crystal	symmetry	system	functional	result
Pr3Sb5O12	I-43m	-	r²SCAN	electronic permittivity 4.51; ionic permittivity 15.4; refractive index 2.12; birefringence 0.000; reflectance below the gap 0.129; electronic polarisability 44.1 Å³ per formula unit
rhombohedral CaUO4	-	300 K	r²SCAN	median free path (heat carriers) 20 nm; median speed (heat carriers) 3.0 km/s; median lifetime (heat carriers) 7.3 ps